First-principles data

Ni2Ga2Si (space group P-3m1), (01-12) surface, slab: large by r2SCAN meta-GGA => *COOH adsorption energy ΔE from r2SCAN -1.00 eV, *HCOO adsorption energy ΔE from r2SCAN -1.71 eV, adsorption energy of COOH relative to that of HCOO at the r²SCAN level 0.71 eV
cubic LiNiIrSi (space group No. 216), (110) facet by r2SCAN meta-GGA => *COOH adsorption energy ΔE from r2SCAN -2.17 eV, *HCOO adsorption energy ΔE from r2SCAN -2.18 eV, adsorption energy of COOH relative to that of HCOO at the r²SCAN level 0.01 eV
orthorhombic CoTe3 (space group No. 58), (001) facet, slab: large by r2SCAN meta-GGA => *COOH adsorption energy ΔE from r2SCAN -0.57 eV, *HCOO adsorption energy ΔE from r2SCAN -0.80 eV, adsorption energy of COOH relative to that of HCOO at the r²SCAN level 0.23 eV
monoclinic Ag4Bi7As8 (space group No. 11), (001) facet, slab: large by r2SCAN meta-GGA => *COOH adsorption energy ΔE from r2SCAN -0.92 eV, *HCOO adsorption energy ΔE from r2SCAN -0.88 eV, adsorption energy of COOH relative to that of HCOO at the r²SCAN level -0.05 eV
orthorhombic Co3Ga2Ge (space group No. 51), (001) facet, slab: large by r2SCAN meta-GGA => *COOH adsorption energy ΔE from r2SCAN -0.95 eV, *HCOO adsorption energy ΔE from r2SCAN -1.55 eV, adsorption energy of COOH relative to that of HCOO at the r²SCAN level 0.6 eV